We ran SevenNet-l3i5 (machine-learned potential) on Sb_Si in PtGaSi (F4̄3m) (sublattice concentration 1/8) and found that its substitution energy is 0.27 eV.

When Ca_Sn in L12 Ni₃Sn (sublattice concentration 1/8) is calculated with PBEsol, the substitution energy is 1.70 eV.

When S_Br in Ba₃InSe₄Br (Fmmm) (sublattice concentration 1/4) is calculated with HSE06 (remark: doubtful: a missing or small moment may come from starting with too little spin, or none), the substitution energy is 2.79 eV.

We ran LDA on In_Au in Zr₂AuAg (I4/mmm) (sublattice concentration 1/8) (remark: doubtful: it includes the strain energy of another functional's geometry) and found that its substitution energy is 0.37 eV.

When Ga_Zn (5-fold site) in Ca₃Cu₃Zn₈ (C2/m) (sublattice concentration 1/16) is calculated with HSE06, the substitution energy is -0.35 eV.

When S_Sb (site 5 of 6) in ordered In₀.₅Ga₀.₅Sb (Pm) (sublattice concentration 1/12) is calculated with r2SCAN+D3(BJ)-ATM (remark: doubtful), the substitution energy is -0.48 eV.

We ran PBEsol on Ag_Al (site 4 of 4) in kyanite (Al₂SiO₅) (sublattice concentration 1/8) and found that its substitution energy is 9.32 eV.

When As substituting for Se in a sheet of HgTeSe2 (1 in 24) is calculated with SevenNet-0 (machine-learned potential), the substitution energy is 0.36 eV.

We ran HSE06 on Ni substituting for Ca in CaCu2O3 (Pmmn) (1 in 8) (remark: doubtful) and found that its substitution energy is -4.53 eV.

When Bi_Sn in SnTe₃ (P4/mmm) (sublattice concentration 1/8) is calculated with SOGGA11 (remark: doubtful: it includes the strain energy of another functional's geometry), the substitution energy is 0.37 eV.

We ran HSE06 on Rb substituting for K (site 1 of 2) in K2TlAsCl6 (R3) (1 in 6) (remark: doubtful: it includes the strain energy of another functional's geometry) and found that its substitution energy is -0.02 eV.

We ran HSE06 on Mn substituting for Co in Sc3Co2Ga (P4/mmm) (1 in 8) (remark: doubtful) and found that its substitution energy is 1.12 eV.

We ran r2SCAN+rVV10+SOC on Ga substituting for Sn in A15 Nb3Sn (Pm-3n) (1 in 8) and found that its substitution energy is 0.16 eV.

We ran SevenNet-l3i5 (machine-learned potential) on Ga_Ge in Ba₄GeP (Fddd) (sublattice concentration 1/4) and found that its substitution energy is 0.95 eV.

We ran HSE06 on Al_Cu (next to 4 Cu and 8 Rh) in Rh₄Cu₅ (I4/mmm) (sublattice concentration 1/15) and found that its substitution energy is -2.26 eV.

When Po_S in In₂S₂Se (I4₁md) (sublattice concentration 1/16) is calculated with r2SCAN+D4, the substitution energy is 1.02 eV.

We ran PET-OMat-S (machine-learned potential) on a vanadium-for-titanium substitution in Ti₂MnSe₆ (C2/m) (sublattice concentration 1/6) (remark: doubtful: it includes the strain energy of another functional's geometry) and found that its substitution energy is 1.32 eV.

When Sn_Bi in SrBi₂Al₂O₇ (R32) (sublattice concentration 1/8) is calculated with r2SCAN, the substitution energy is 0.30 eV.

We ran PBEsol on Ir substituting for Mg in Mg2Si (Fm-3m) (1 in 32) (remark: doubtful) and found that its substitution energy is 1.22 eV.

When S substituting for N (next to 4 Hf, 1 Nb and 1 W) in HfNb2WN2 (P4mm) (1 in 8) is calculated with PBEsol, the substitution energy is 2.45 eV.

We ran HSE06 on Cd substituting for B in NaBTiO4 (I-4) (1 in 5) (remark: doubtful: it includes the strain energy of another functional's geometry) and found that its substitution energy is 7.35 eV.

When Zr_Ta (site 1 of 2) in TiTa₂NbC₄ (P4mm) (sublattice concentration 1/8) is calculated with HSE06, the substitution energy is -0.43 eV.

When Cl substituting for C in Ni6In2C (P4/mmm) (1 in 4) is calculated with PET-OMat-S (machine-learned potential), the substitution energy is 1.33 eV.

When La_Ba (site 3 of 4) in Ba₇In₃O₂ (P2/m) (sublattice concentration 1/14) is calculated with r2SCAN+D3(BJ)-ATM, the substitution energy is -0.29 eV.